Simulation summary

| Formula | Case | Method | Remark | Result |
|---|---|---|---|---|
| Zn2SnO4 (P4122) with 6.25% of the O sites occupied by Cl (3.1×10²¹ cm⁻³) | periodic array of neutral dopants, site beside 3 Zn and 1 Sn, at the undoped r2SCAN lattice, no spin-orbit coupling | LAK on r2SCAN geometries | the same calculation in HSE06 missed its lab check | rigid-band blue shift of the absorption edge of the undoped host at the same electron density 1.902 eV; Drude effective mass of the dopant-free host with as many conduction electrons, modelled with rigid bands 0.575 m_e; bare plasma energy for the same number of electrons in the rigid bands of the undoped host 2.72 eV |
| GaSb:Sn (F-43m, [Sn] = 1.1×10²¹ cm⁻³, 6.25% of the Ga sublattice) | non-SOC calculation, ordered array of charge-neutral dopants, undoped r2SCAN+rVV10 cell parameters | TASK on r2SCAN geometries | the same calculation in HSE06 missed its lab check | rigid-band blue shift of the absorption edge of the undoped host at the same electron density 0.775 eV; Drude effective mass of the dopant-free host with as many conduction electrons, modelled with rigid bands 0.204 m_e; bare plasma energy for the same number of electrons in the rigid bands of the undoped host 2.73 eV |
| As-doped CdTe (F-43m, 2.3×10²⁰ cm⁻³, 1.56% of Te sites substituted) | non-SOC calculation, ordered array of charge-neutral dopants, undoped r2SCAN+rVV10 cell parameters | LAK on r2SCAN geometries | the same calculation in HSE06 missed its lab check | optical band gap widening of the undoped host with the same number of holes in the rigid-band model 0.164 eV; rigid-band optical mass of the undoped host at the same hole density 0.604 m_e; ħω_p (unscreened, undoped host in the RBA, equal hole density) 0.718 eV |
| Mg-doped InSb (F-43m, 4.5×10²⁰ cm⁻³, 3.12% of In sites substituted) | non-SOC calculation, ordered array of charge-neutral dopants, undoped r2SCAN+rVV10 cell parameters | r2SCAN | the same calculation in HSE06 missed its lab check | optical band gap widening of the undoped host with the same number of holes in the rigid-band model 0.404 eV; rigid-band optical mass of the undoped host at the same hole density 0.375 m_e; ħω_p (unscreened, undoped host in the RBA, equal hole density) 1.29 eV |
| Zn2SnO4 (P4122) with In on 6.25% of the Zn sites (1.5×10²¹ cm⁻³) | periodic array of neutral dopants, site beside 6 O, at the undoped r2SCAN lattice, site symmetry 2, no spin-orbit coupling | HSE06 on r2SCAN geometries | this method missed its lab check; another form is close in energy, and other methods may prefer it | rigid-band blue shift of the absorption edge of the undoped host at the same electron density 1.384 eV; Drude effective mass of the dopant-free host with as many conduction electrons, modelled with rigid bands 0.454 m_e; bare plasma energy for the same number of electrons in the rigid bands of the undoped host 2.17 eV |
| substitutionally Al-doped MgZnO2 (Pmc21, 12.5% of Zn sites, 2.6×10²¹ cm⁻³) | ordered alloy supercell, periodic charge-neutral doping, pristine r2SCAN lattice constants, SOC not included | HSE06 on r2SCAN geometries | this method missed its lab check | rigid-band blue shift of the absorption edge of the undoped host at the same electron density 1.617 eV; Drude effective mass of the dopant-free host with as many conduction electrons, modelled with rigid bands 0.575 m_e; bare plasma energy for the same number of electrons in the rigid bands of the undoped host 2.52 eV |
| rhombohedral (R3m) InGaZnO4 in which 4% of the Zn is replaced by W ([W] = 4.9×10²⁰ cm⁻³) | separate Ga and Zn layers, neutral dopants (periodic supercell), pristine r2SCAN lattice, site symmetry 3m, spin-orbit coupling excluded | TASK on r2SCAN geometries | the same calculation in HSE06 missed its lab check | rigid-band blue shift of the absorption edge of the undoped host at the same electron density 1.058 eV; Drude effective mass of the dopant-free host with as many conduction electrons, modelled with rigid bands 0.424 m_e; bare plasma energy for the same number of electrons in the rigid bands of the undoped host 1.79 eV |
| InSb (F-43m) with Sn on 3.12% of the Sb sites (4.5×10²⁰ cm⁻³) | periodic array of neutral dopants, at the undoped r2SCAN+rVV10 lattice, no spin-orbit coupling | TASK on r2SCAN geometries | the same calculation in HSE06 missed its lab check | absorption-edge blueshift 0.364 eV; hole Drude effective mass 0.360 m_e; unscreened plasma energy ħω_p 1.31 eV |
| zinc-doped germanium (Fd-3m) with a substitutional dopant concentration of 3.4×10²⁰ cm⁻³ (0.781 at.%) | non-SOC calculation, ordered array of neutral impurities, host at its undoped r2SCAN lattice constants, conduction band edge defined at L | TASK on r2SCAN geometries | the same calculation in HSE06 missed its lab check | absorption-edge blueshift 0.537 eV |
| wurtzite CdSe (P63mc) with Br on 1.39% of the Se sites (2.4×10²⁰ cm⁻³) | periodic array of neutral dopants, at the undoped r2SCAN+rVV10 lattice, no spin-orbit coupling | LAK on r2SCAN geometries | the same calculation in HSE06 missed its lab check | rigid-band blue shift of the absorption edge of the undoped host at the same electron density 0.829 eV; Drude effective mass of the dopant-free host with as many conduction electrons, modelled with rigid bands 0.269 m_e; bare plasma energy for the same number of electrons in the rigid bands of the undoped host 1.12 eV |
| Na-doped ZnSe (F-43m, 6.9×10²⁰ cm⁻³, 3.12% of Zn sites substituted) | periodic dopants in the neutral charge state, lattice vectors of the r2SCAN-relaxed undoped host, spin-orbit effects omitted | HSE06 on r2SCAN geometries | this method missed its lab check | optical band gap widening of the undoped host with the same number of holes in the rigid-band model 0.279 eV; rigid-band optical mass of the undoped host at the same hole density 0.672 m_e; ħω_p (unscreened, undoped host in the RBA, equal hole density) 1.19 eV |
| substitutionally Zr-doped MgZnO2 (Pmc21, 6.25% of Mg sites, 1.3×10²¹ cm⁻³) | ordered alloy supercell, periodic charge-neutral doping, pristine r2SCAN lattice constants, SOC not included | TASK on r2SCAN geometries | the same calculation in HSE06 missed its lab check | rigid-band blue shift of the absorption edge of the undoped host at the same electron density 1.508 eV; Drude effective mass of the dopant-free host with as many conduction electrons, modelled with rigid bands 0.599 m_e; bare plasma energy for the same number of electrons in the rigid bands of the undoped host 2.47 eV |
| InGaZnO4:P (R3m, 11.1% substitution on the Zn site, [P] = 1.4×10²¹ cm⁻³) | crystalline, Ga and Zn in distinct layers, ordered neutral dopants, lattice constants fixed at pristine r2SCAN values, dopant site symmetry m, SOC neglected | HSE06 on r2SCAN geometries | this method missed its lab check; the host is distorted throughout the cell; another form is close in energy, and other methods may prefer it | rigid-band blue shift of the absorption edge of the undoped host at the same electron density 1.341 eV; Drude effective mass of the dopant-free host with as many conduction electrons, modelled with rigid bands 0.455 m_e; bare plasma energy for the same number of electrons in the rigid bands of the undoped host 2.03 eV |
| InGaZnO4 (R3m) with Si on 4% of the Ga sites (4.9×10²⁰ cm⁻³) | crystal with Ga and Zn in separate layers, periodic array of neutral dopants, at the undoped r2SCAN lattice, no spin-orbit coupling | r2SCAN | the same calculation in HSE06 missed its lab check | rigid-band blue shift of the absorption edge of the undoped host at the same electron density 0.794 eV; Drude effective mass of the dopant-free host with as many conduction electrons, modelled with rigid bands 0.354 m_e; bare plasma energy for the same number of electrons in the rigid bands of the undoped host 1.38 eV |
| Sn-doped InAs (F-43m, 5.6×10²⁰ cm⁻³, 3.12% of As sites substituted) | non-SOC calculation, ordered array of charge-neutral dopants, undoped r2SCAN+rVV10 cell parameters | LAK on r2SCAN geometries | the same calculation in HSE06 missed its lab check | absorption-edge blueshift 0.181 eV |
| As-doped ZnTe (F-43m, 2.8×10²⁰ cm⁻³, 1.56% of Te sites substituted) | non-SOC calculation, ordered array of charge-neutral dopants, undoped r2SCAN+rVV10 cell parameters | r2SCAN | the same calculation in HSE06 missed its lab check | absorption-edge blueshift 0.155 eV; hole Drude effective mass 0.529 m_e; unscreened plasma energy ħω_p 0.851 eV |
| InAs:Hg (F-43m, [Hg] = 1.1×10²¹ cm⁻³, 6.25% of the In sublattice) | non-SOC calculation, ordered array of charge-neutral dopants, undoped r2SCAN+rVV10 cell parameters | r2SCAN | the same calculation in HSE06 missed its lab check | optical band gap widening of the undoped host with the same number of holes in the rigid-band model 0.555 eV; rigid-band optical mass of the undoped host at the same hole density 0.499 m_e; ħω_p (unscreened, undoped host in the RBA, equal hole density) 1.75 eV |
| S-doped InSb (F-43m, 2.3×10²⁰ cm⁻³, 1.56% of Sb sites substituted) | non-SOC calculation, ordered array of charge-neutral dopants, undoped r2SCAN+rVV10 cell parameters | LAK on r2SCAN geometries | the same calculation in HSE06 missed its lab check | rigid-band blue shift of the absorption edge of the undoped host at the same electron density 0.809 eV; Drude effective mass of the dopant-free host with as many conduction electrons, modelled with rigid bands 0.165 m_e; bare plasma energy for the same number of electrons in the rigid bands of the undoped host 1.37 eV |
| GaAlAs2 (P-4m2) at a substitutional Si doping level of 1.4×10²¹/cm³ (12.5% of Ga positions) | ordered alloy supercell, periodic charge-neutral doping, pristine r2SCAN lattice constants, SOC not included | r2SCAN | the same calculation in HSE06 missed its lab check; the sampled k-points may miss some valleys | blue shift of the absorption edge of the undoped host at the same electron concentration in jellium 0.495 eV; electron optical effective mass (undoped host, same electron concentration, jellium background) 0.365 m_e; bare plasma frequency ω_p of the dopant-free host with equally many electrons in jellium 2.27 eV |
| γ-InSe (R3m) with As on 2% of the Se sites (3.4×10²⁰ cm⁻³) | bulk layered crystal, periodic array of neutral dopants, site beside 3 In (in its layer's lower half, along z), at the undoped r2SCAN+rVV10 lattice, site symmetry 3m, no spin-orbit coupling | LAK on r2SCAN+rVV10 geometries | the same calculation in HSE06 missed its lab check; another form is close in energy, and other methods may prefer it | optical band gap widening of the undoped host with the same number of holes in the rigid-band model 0.460 eV; rigid-band optical mass of the undoped host at the same hole density 0.504 m_e; ħω_p (unscreened, undoped host in the RBA, equal hole density) 0.964 eV |
| Se-doped InSb (F-43m, 2.3×10²⁰ cm⁻³, 1.56% of Sb sites substituted) | non-SOC calculation, ordered array of charge-neutral dopants, undoped r2SCAN+rVV10 cell parameters | r2SCAN | the same calculation in HSE06 missed its lab check | rigid-band blue shift of the absorption edge of the undoped host at the same electron density 0.889 eV; Drude effective mass of the dopant-free host with as many conduction electrons, modelled with rigid bands 0.161 m_e; bare plasma energy for the same number of electrons in the rigid bands of the undoped host 1.39 eV |
| MgZnO2 (Pmc21) with Mo on 3.12% of the Mg sites (6.6×10²⁰ cm⁻³) | ordered alloy, periodic array of neutral dopants, at the undoped r2SCAN lattice, site symmetry 1, no spin-orbit coupling | LAK on r2SCAN geometries | the same calculation in HSE06 missed its lab check; another form is close in energy, and other methods may prefer it | rigid-band blue shift of the absorption edge of the undoped host at the same electron density 0.746 eV; Drude effective mass of the dopant-free host with as many conduction electrons, modelled with rigid bands 0.441 m_e; bare plasma energy for the same number of electrons in the rigid bands of the undoped host 1.44 eV |
| Zn-doped GaSb (F-43m, 5.5×10²⁰ cm⁻³, 3.12% of Ga sites substituted) | non-SOC calculation, ordered array of charge-neutral dopants, undoped r2SCAN+rVV10 cell parameters | LAK on r2SCAN geometries | the same calculation in HSE06 missed its lab check | absorption-edge blueshift 0.457 eV; hole Drude effective mass 0.326 m_e; unscreened plasma energy ħω_p 1.52 eV |
| Te-doped InSb (F-43m, 9.0×10²⁰ cm⁻³, 6.25% of Sb sites substituted) | non-SOC calculation, ordered array of charge-neutral dopants, undoped r2SCAN+rVV10 cell parameters | TASK on r2SCAN geometries | the same calculation in HSE06 missed its lab check | rigid-band blue shift of the absorption edge of the undoped host at the same electron density 1.219 eV; Drude effective mass of the dopant-free host with as many conduction electrons, modelled with rigid bands 0.215 m_e; bare plasma energy for the same number of electrons in the rigid bands of the undoped host 2.40 eV |
| Al-doped CdTe (F-43m, 4.5×10²⁰ cm⁻³, 3.12% of Cd sites substituted) | non-SOC calculation, ordered array of charge-neutral dopants, undoped r2SCAN+rVV10 cell parameters | r2SCAN | the same calculation in HSE06 missed its lab check | rigid-band blue shift of the absorption edge of the undoped host at the same electron density 1.109 eV; Drude effective mass of the dopant-free host with as many conduction electrons, modelled with rigid bands 0.360 m_e; bare plasma energy for the same number of electrons in the rigid bands of the undoped host 1.31 eV |
| γ-InSe:Si (R3m) with 6.25% of In replaced by Si (1.1 × 10^21 cm^-3) | bulk, supercell with neutral dopants, site next to 3 Se and 1 In in the upper (+z) half-layer, fixed undoped r2SCAN+rVV10 lattice, Wyckoff site symmetry 3m, spin-orbit coupling omitted | HSE06 on r2SCAN+rVV10 geometries | this method missed its lab check; another form is close in energy, and other methods may prefer it | rigid-band blue shift of the absorption edge of the undoped host at the same electron density 1.026 eV; Drude effective mass of the dopant-free host with as many conduction electrons, modelled with rigid bands 0.389 m_e; bare plasma energy for the same number of electrons in the rigid bands of the undoped host 1.94 eV |
| Hg-doped GaSb (F-43m, 5.5×10²⁰ cm⁻³, 3.12% of Ga sites substituted) | non-SOC calculation, ordered array of charge-neutral dopants, undoped r2SCAN+rVV10 cell parameters | LAK on r2SCAN geometries | the same calculation in HSE06 missed its lab check | absorption-edge blueshift 0.373 eV; hole Drude effective mass 0.327 m_e; unscreened plasma energy ħω_p 1.52 eV |
| Te-doped InSb (F-43m, 2.3×10²⁰ cm⁻³, 1.56% of Sb sites substituted) | non-SOC calculation, ordered array of charge-neutral dopants, undoped r2SCAN+rVV10 cell parameters | r2SCAN | the same calculation in HSE06 missed its lab check | rigid-band blue shift of the absorption edge of the undoped host at the same electron density 0.889 eV; Drude effective mass of the dopant-free host with as many conduction electrons, modelled with rigid bands 0.161 m_e; bare plasma energy for the same number of electrons in the rigid bands of the undoped host 1.39 eV |
| In-doped wurtzite CdS (P6₃mc) with In on 1.39% of the Cd sites (2.8×10²⁰ cm⁻³) | non-SOC calculation, ordered array of charge-neutral dopants, undoped r2SCAN+rVV10 cell parameters | TASK on r2SCAN geometries | the same calculation in HSE06 missed its lab check | rigid-band blue shift of the absorption edge of the undoped host at the same electron density 0.664 eV; Drude effective mass of the dopant-free host with as many conduction electrons, modelled with rigid bands 0.332 m_e; bare plasma energy for the same number of electrons in the rigid bands of the undoped host 1.07 eV |
| Cu-doped CdTe (F-43m, 9.0×10²⁰ cm⁻³, 6.25% of Cd sites substituted) | non-SOC calculation, ordered array of charge-neutral dopants, undoped r2SCAN+rVV10 cell parameters | TASK on r2SCAN geometries | the same calculation in HSE06 missed its lab check | optical band gap widening of the undoped host with the same number of holes in the rigid-band model 0.362 eV; rigid-band optical mass of the undoped host at the same hole density 0.640 m_e; ħω_p (unscreened, undoped host in the RBA, equal hole density) 1.39 eV |
| ZnTe:Br (F-43m, [Br] = 1.1×10²¹ cm⁻³, 6.25% of the Te sublattice) | non-SOC calculation, ordered array of charge-neutral dopants, undoped r2SCAN+rVV10 cell parameters | r2SCAN | the same calculation in HSE06 missed its lab check; the sampled k-points may miss some valleys | blue shift of the absorption edge of the undoped host at the same electron concentration in jellium 0.759 eV; electron optical effective mass (undoped host, same electron concentration, jellium background) 0.282 m_e; bare plasma frequency ω_p of the dopant-free host with equally many electrons in jellium 2.33 eV |
| GaSb:C (F-43m, [C] = 1.1×10²¹ cm⁻³, 6.25% of the Sb sublattice) | non-SOC calculation, ordered array of charge-neutral dopants, undoped r2SCAN+rVV10 cell parameters | r2SCAN | the same calculation in HSE06 missed its lab check | absorption-edge blueshift 0.198 eV; hole Drude effective mass 0.369 m_e; unscreened plasma energy ħω_p 2.03 eV |